HfGeS2 (R-3m) was studied in r2SCAN, where its basal-plane ρλ equals 11.76 10⁻¹⁶ Ω m² and its ρλ figure of merit for c-axis transport equals 23.17 10⁻¹⁶ Ω m².